Q: What does r²SCAN+rVV10 give for Pt1 S8 Sn3 (R-3m)?
A: The shear modulus is 23.8 GPa, the Young's modulus is 58.9 GPa, the ν is 0.24, the crystal density is 4.97 g/cc, the incompressibility K is 25.6 GPa and the universal anisotropy index (5G_V/GR + KV/KR − 6) is 6.7.

Task: estimate the HSE06 hybrid DFT result for Al3 B4 O12 Tm1 (R32) (remark: 4f levels left out).
Answer: computed energy gap 7.63 eV